compound & space group & system & method & result \\
\hline
Cd₈SSeTe₆ & R3m & neutral Cd self-interstitial (Cdᵢ), simulation box of 48 atoms & HSE06 & theoretical largest eigenvalue gap in the neighborhood of the Fermi level 0.428 eV; theoretical energy of the lowest unoccupied state relative to the highest occupied state 0.424 eV \\
Ti₂TaGe(110) surface & P4/mmm & 11.7 Å slab & r2SCAN & surface energy γ 1.92 J/m^2 \\
hexagonal GST-147 & - & Pt incorporated on the Sb sublattice (Pt_Sb) (site 1 of 2), 1-in-16 replacement & rVV10 & ΔE_sub 0.50 eV \\
HfFe4Ge6 & I-42m & (001) surface, 4.3 Å film & PBEsol & magnetization M 0.83 μB/atom \\